When bcc Mo symmetric tilt Σ9 (114)/[1-10] GB with Li solute (one solute per 0.84 nm² of boundary area) is calculated with r2SCAN meta-GGA (remark: this method missed its lab check), the segregation energy from a substitutional site in bulk Mo (negative if bound) (most stable site) is -0.72 eV.
We ran r2SCAN meta-GGA on Sc-segregated Mo(001)/TiN(001) coincidence interface (one solute atom per 0.79 nm², with TiN strained -0.7% and -0.7% to fit a 8:9 surface-cell match at 45° rotation) (remark: not checked against measurements; an idealized interface, with no sites tried inside the TiN) and found that its segregation energy from a substitutional site in bulk Mo (negative if bound) (most stable site) is -1.35 eV.
When Nb at the coincidence interface of Mo(110) with N-terminated WC-type TaN(0001) (substituting on the most open Mo site, one solute atom per 1.05 nm², matched at 15:14 surface cells, rotated by 0.4°, TaN strained by 1.4% and -0.7%) is calculated with r2SCAN meta-GGA (remark: not checked against measurements; an idealized interface, with no sites tried inside the TaN), the segregation energy from a substitutional site in bulk Mo (negative if bound) is 0.07 eV.